Simulation summary

- Ni₆CuIn₅ [#25]: MACE-MPA-0 (machine-learned potential) heat of formation -0.1 eV per atom
- K₂AgGaF₆ [#225]: r2SCAN meta-GGA (remark: doubtful: it includes the strain energy of another functional's geometry) heat of formation -2.7 eV per atom
- Al3GaTe4 [I-42m]: DFT (PBEsol) heat of formation -0.1 eV per atom
- NbWMoS₆ [#8], two-dimensional crystal, 1 layer: PBE+D3(BJ) heat of formation -0.9 eV per atom
- HfSnSe2S2 [P1]: MACE-MPA-0 (machine-learned potential) heat of formation -0.8 eV per atom
- Zn₇CdS₂Se₂Te₄ [#6]: PET-OMat-S (machine-learned potential) heat of formation -0.6 eV per atom
- ordered Si₀.₅Ge₀.₂₅Sn₀.₂₅ [#156]: DFT (PBEsol) heat of formation 0.1 eV per atom
- SeS₃ [#229]: PET-OMat-S (machine-learned potential) heat of formation 0.5 eV per atom
- villiaumite (sodium fluoride): PET-MAD-S 1.6+D3(BJ) (machine-learned potential) heat of formation -3.0 eV per atom [observed: formation enthalpy -576.5 kJ/mol, or -2.988 eV/atom (rocksalt, 298 K)]
- IrCoGeSi [#4]: DFT (PBE) heat of formation -0.4 eV per atom
- PtNi₃GeSi [#156]: DFT (PBE) (remark: doubtful: it includes the strain energy of another functional's geometry) heat of formation -0.4 eV per atom
- BiSb3Se4Te2 [Pm]: r²SCAN+rVV10 (remark: doubtful: it includes the strain energy of another functional's geometry) heat of formation -0.2 eV per atom